Simulation summary

With MACE-MPA-0 (machine-learned potential), we obtain for Co2Pd (space group P-3m1) a volume of 12.7 Å³/atom.